molecular O$_{2}$ interstitial defect in amorphous GaZnO (Ga/Zn = 1/2) / HISS (remark: a learned potential made the glass; not checked against measurements; it may sooner change its charge at most sites; a lower hop is often missed; one hop doesn't show how mobile it is; the sites that gave a value needn't be typical) / standard deviation across sites adjoining voids of the lowest barrier height ΔE‡ for one-step relocation of O$_{2}$ (net charge 0): 0.80 eV